{"formula": "intermediate of the gas-phase ligand exchange Hf(N(CH3)2)3Cp + AlH3 → HfH(N(CH3)2)2Cp + AlH2(N(CH3)2)", "case": "singlet, with both the reactant and the product bonds", "xc": "ωB97X-D3(BJ)", "Al–N distance (bond formed in the reaction) [Å]": 1.92, "Mayer bond order of the new Al–N bond made by the reaction": 0.66}
{"formula": "the transition state of the gas-phase ligand exchange Ta((CH3)3CN)(N(CH3)2)3 + Al(CH3)3 → Ta((CH3)3CN)(N(CH3)2)2(CH3) + Al(N(CH3)2)(CH3)2", "case": "singlet path", "xc": "ωB97X-D3(BJ)", "d(Al–N) of the forming bond [Å]": 2.52, "Al–N Mayer bond order (forming bond)": 0.20}